amorphous Hf58Si25Nb17 oxide / r2SCAN+rVV10 (remark: a learned potential made the glass) / mean Born effective charge of hafnium: 4.91 e / mean Born effective charge of niobium: 5.55 e / mean Born effective charge of oxygen: -2.25 e / mean Born effective charge of silicon: 3.64 e
amorphous Si65Al35 oxynitride with 53% N / r2SCAN+rVV10 (remark: a learned potential made the glass) / mean Born effective charge of aluminum: 2.78 e / mean Born effective charge of nitrogen: -2.26 e / mean Born effective charge of oxygen: -1.93 e / mean Born effective charge of silicon: 3.20 e
non-crystalline Si0.94Ge0.06O2 / r2SCAN+rVV10 (remark: a learned potential made the glass; the cells have voids) / mean Born effective charge of germanium: 3.11 e / mean Born effective charge of oxygen: -1.59 e / mean Born effective charge of silicon: 3.19 e
non-crystalline SiCaOxNy (Si:Ca = 66:34, O:N = 48:52) / r2SCAN+rVV10 (remark: a learned potential made the glass) / mean Born effective charge of calcium: 2.40 e / mean Born effective charge of nitrogen: -2.30 e / mean Born effective charge of oxygen: -2.00 e / mean Born effective charge of silicon: 3.07 e
non-crystalline Zn0.67Ge0.25Ga0.08O1.29 / r2SCAN+rVV10 (remark: a learned potential made the glass) / mean Born effective charge of gallium: 2.89 e / mean Born effective charge of germanium: 3.23 e / mean Born effective charge of oxygen: -1.90 e / mean Born effective charge of zinc: 2.11 e
non-crystalline Ge31Sb14Se55 / r2SCAN+rVV10 (remark: a learned potential made the glass) / mean Born effective charge of germanium: 2.26 e / mean Born effective charge of antimony: 2.58 e / mean Born effective charge of selenium: -1.96 e
non-crystalline SiBOxNy (Si:B = 56:44, O:N = 78:22) / r2SCAN+rVV10 (remark: a learned potential made the glass) / mean Born effective charge of boron: 2.12 e / mean Born effective charge of nitrogen: -1.90 e / mean Born effective charge of oxygen: -1.66 e / mean Born effective charge of silicon: 3.22 e
non-crystalline Si0.61K0.3Mg0.09O1.46 / r2SCAN+rVV10 (remark: a learned potential made the glass; the cells have voids) / mean Born effective charge of potassium: 1.17 e / mean Born effective charge of magnesium: 1.90 e / mean Born effective charge of oxygen: -1.60 e / mean Born effective charge of silicon: 2.98 e
non-crystalline Ti0.76La0.24O1.88 / r2SCAN+rVV10 (remark: a learned potential made the glass) / mean Born effective charge of lanthanum: 4.50 e / mean Born effective charge of oxygen: -2.56 e / mean Born effective charge of titanium: 4.92 e
non-crystalline Ta0.82Zr0.1Si0.08O2.41 / r2SCAN+rVV10 (remark: a learned potential made the glass) / mean Born effective charge of oxygen: -2.43 e / mean Born effective charge of silicon: 4.08 e / mean Born effective charge of tantalum: 6.11 e / mean Born effective charge of zirconium: 5.52 e
non-crystalline SiBYAlOxNy (Si:B:Y:Al = 62:17:11:10, O:N = 80:20) / r2SCAN+rVV10 (remark: a learned potential made the glass) / mean Born effective charge of aluminum: 2.76 e / mean Born effective charge of boron: 2.08 e / mean Born effective charge of nitrogen: -2.06 e / mean Born effective charge of oxygen: -1.79 e / mean Born effective charge of silicon: 3.23 e / mean Born effective charge of yttrium: 3.62 e
non-crystalline SiAlHfOxNy (Si:Al:Hf = 40:31:29, O:N = 74:26) / r2SCAN+rVV10 (remark: a learned potential made the glass) / mean Born effective charge of aluminum: 2.86 e / mean Born effective charge of hafnium: 4.39 e / mean Born effective charge of nitrogen: -2.41 e / mean Born effective charge of oxygen: -2.03 e / mean Born effective charge of silicon: 3.29 e
non-crystalline ZrHfLaOxNy (Zr:Hf:La = 50:30:20, O:N = 85:15) / r2SCAN+rVV10 (remark: a learned potential made the glass) / mean Born effective charge of hafnium: 4.91 e / mean Born effective charge of lanthanum: 4.34 e / mean Born effective charge of nitrogen: -3.23 e / mean Born effective charge of oxygen: -2.65 e / mean Born effective charge of zirconium: 5.02 e
non-crystalline As35Ge23Se42 / r2SCAN+rVV10 (remark: a learned potential made the glass) / mean Born effective charge of arsenic: 0.27 e / mean Born effective charge of germanium: 2.13 e / mean Born effective charge of selenium: -1.38 e
non-crystalline In0.54Sn0.25Zn0.21O1.52 / r2SCAN+rVV10 (remark: a learned potential made the glass) / mean Born effective charge of indium: 3.30 e / mean Born effective charge of oxygen: -2.13 e / mean Born effective charge of tin: 4.02 e / mean Born effective charge of zinc: 2.17 e
amorphous La60Ga40 oxide / r2SCAN+rVV10 (remark: a learned potential made the glass) / mean Born effective charge of gallium: 2.76 e / mean Born effective charge of lanthanum: 4.06 e / mean Born effective charge of oxygen: -2.36 e
non-crystalline SiCaOxNy (Si:Ca = 77:23, O:N = 48:52) / r2SCAN+rVV10 (remark: a learned potential made the glass) / mean Born effective charge of calcium: 2.44 e / mean Born effective charge of nitrogen: -2.25 e / mean Born effective charge of oxygen: -1.92 e / mean Born effective charge of silicon: 3.10 e
amorphous Si43N27C21H9 at 2.811 g/cm³ / r2SCAN+rVV10 (remark: a learned potential made the glass) / mean Born effective charge of carbon: -2.35 e / mean Born effective charge of hydrogen: -0.15 e / mean Born effective charge of nitrogen: -2.73 e / mean Born effective charge of silicon: 2.94 e
non-crystalline SiZrAlOxNy (Si:Zr:Al = 69:18:13, O:N = 42:58) / r2SCAN+rVV10 (remark: a learned potential made the glass) / mean Born effective charge of aluminum: 2.79 e / mean Born effective charge of nitrogen: -2.46 e / mean Born effective charge of oxygen: -2.07 e / mean Born effective charge of silicon: 3.32 e / mean Born effective charge of zirconium: 4.48 e
amorphous Zr56Ti44 oxide / r2SCAN+rVV10 (remark: a learned potential made the glass) / mean Born effective charge of oxygen: -2.61 e / mean Born effective charge of titanium: 5.01 e / mean Born effective charge of zirconium: 5.36 e
non-crystalline Ta0.83Al0.17O2.33 / r2SCAN+rVV10 (remark: a learned potential made the glass) / mean Born effective charge of aluminum: 3.34 e / mean Born effective charge of oxygen: -2.36 e / mean Born effective charge of tantalum: 5.92 e
amorphous Ga36Sn24In20Zn20 oxide / r2SCAN+rVV10 (remark: a learned potential made the glass) / mean Born effective charge of gallium: 2.98 e / mean Born effective charge of indium: 3.27 e / mean Born effective charge of oxygen: -2.05 e / mean Born effective charge of tin: 3.95 e / mean Born effective charge of zinc: 2.15 e
amorphous Nb94Si6 oxide / r2SCAN+rVV10 (remark: a learned potential made the glass) / mean Born effective charge of niobium: 6.22 e / mean Born effective charge of oxygen: -2.48 e / mean Born effective charge of silicon: 4.49 e
non-crystalline Ge15S21Sb17Te47 / r2SCAN+rVV10 (remark: a learned potential made the glass) / mean Born effective charge of germanium: 2.50 e / mean Born effective charge of sulfur: -2.21 e / mean Born effective charge of antimony: 3.39 e / mean Born effective charge of tellurium: -1.06 e
non-crystalline Si0.77Al0.13La0.1O1.885 / r2SCAN+rVV10 (remark: a learned potential made the glass; the cells have voids) / mean Born effective charge of aluminum: 2.71 e / mean Born effective charge of lanthanum: 3.74 e / mean Born effective charge of oxygen: -1.70 e / mean Born effective charge of silicon: 3.22 e
non-crystalline B62C9N29 (mass density 3.236 g cm⁻³) / r2SCAN+rVV10 (remark: a learned potential made the glass; the glass is under strong stress) / mean Born effective charge of boron: 1.33 e / mean Born effective charge of carbon: -1.81 e / mean Born effective charge of nitrogen: -2.24 e
non-crystalline Bi0.5Ta0.5O2 / r2SCAN+rVV10 (remark: a learned potential made the glass) / mean Born effective charge of bismuth: 4.24 e / mean Born effective charge of oxygen: -2.60 e / mean Born effective charge of tantalum: 6.06 e
non-crystalline Si–N–H (41 at.% Si, 21 at.% N and 38 at.% H, mass density 2.170 g cm⁻³) / r2SCAN+rVV10 (remark: a learned potential made the glass) / mean Born effective charge of hydrogen: -0.48 e / mean Born effective charge of nitrogen: -2.68 e / mean Born effective charge of silicon: 1.83 e
non-crystalline SiMgLaOxNy (Si:Mg:La = 53:39:8, O:N = 85:15) / r2SCAN+rVV10 (remark: a learned potential made the glass) / mean Born effective charge of lanthanum: 3.91 e / mean Born effective charge of magnesium: 2.07 e / mean Born effective charge of nitrogen: -2.14 e / mean Born effective charge of oxygen: -1.82 e / mean Born effective charge of silicon: 3.07 e
non-crystalline La0.43Al0.37Hf0.2O1.6 / r2SCAN+rVV10 (remark: a learned potential made the glass) / mean Born effective charge of aluminum: 2.72 e / mean Born effective charge of hafnium: 4.63 e / mean Born effective charge of lanthanum: 4.05 e / mean Born effective charge of oxygen: -2.30 e
non-crystalline Ta0.82Si0.18O2.41 / r2SCAN+rVV10 (remark: a learned potential made the glass) / mean Born effective charge of oxygen: -2.36 e / mean Born effective charge of silicon: 4.12 e / mean Born effective charge of tantalum: 6.01 e
non-crystalline B0.45Al0.32Y0.23O1.5 / r2SCAN+rVV10 (remark: a learned potential made the glass) / mean Born effective charge of aluminum: 2.78 e / mean Born effective charge of boron: 2.15 e / mean Born effective charge of oxygen: -1.80 e / mean Born effective charge of yttrium: 3.63 e